Computed values

1. Cd3Hg2ZnSbSe5 (Cm), far pair: r²SCAN pair interaction energy E_int (negative values indicate attraction) 0.022 eV
2. Ga13Si2Al5B5As25 (Cm, #8), middle pair: vdW-DF-cx (remark: doubtful: it includes the strain energy of another functional's geometry) pair interaction energy E_int (negative values indicate attraction) 0.288 eV
3. Nb5CuO6 (P4/mmm, #123), far pair: PET-MAD-S 1.6 (machine-learned potential) pair interaction energy E_int (negative values indicate attraction) 0.093 eV
4. Co6Al5CdSi3 (C2/m, #12), close pair: HSE12s (remark: doubtful: it includes the strain energy of another functional's geometry) pair interaction energy E_int (negative values indicate attraction) -0.287 eV
5. Cu6As2PS7 (P1, #1), close pair: PBEsol (remark: doubtful: the reference from which the result counts may be unsound) pair interaction energy E_int (negative values indicate attraction) -0.084 eV
6. ordered In3Ga6As1.5Sb6.5Bi (P3, #143), far pair: TPSS (remark: doubtful: it includes the strain energy of another functional's geometry) pair interaction energy E_int (negative values indicate attraction) -0.048 eV
7. Cr7Ge (Im-3m, #229), far pair: r²SCAN (remark: doubtful: the reference from which the result counts may be unsound) pair interaction energy E_int (negative values indicate attraction) 4.380 eV
8. Pd4Al7Co (Immm, #71), close pair: MACE-MPA-0 (machine-learned potential) pair interaction energy E_int (negative values indicate attraction) -0.121 eV
9. Pb4O7Br (C2/m), far pair: r2SCAN+D3(BJ) (remark: doubtful: it includes the strain energy of another functional's geometry) pair interaction energy E_int (negative values indicate attraction) -0.155 eV
10. ordered Hf0.25Zr1.75S (Cmc21, #36), far pair: r2SCAN-L (remark: doubtful: it includes the strain energy of another functional's geometry) pair interaction energy E_int (negative values indicate attraction) -0.002 eV
11. Ir4SeO7 (R-3), close pair: r²SCAN (remark: doubtful) pair interaction energy E_int (negative values indicate attraction) -1.417 eV
12. Mn4InCo7Si4 (Immm), close pair: r²SCAN (remark: doubtful) pair interaction energy E_int (negative values indicate attraction) -0.779 eV